| Formula | Symmetry | Theory | Result |
|---|---|---|---|
| Zr4AgIn3 | P4/mmm, tetragonal | DFT (r2SCAN) | E_form -0.34 eV/atom |
| ordered Al0.25In0.75N | Amm2, orthorhombic | N12 | cell volume per atom 14.5 Å³/atom |
| Li3AsS3Te | R3m | r2SCAN0 | calculated E_g^dir 3.284 eV |
| UPdAu4 | F-43m, cubic | mBEEF | cell volume per atom 18.3 Å³/atom |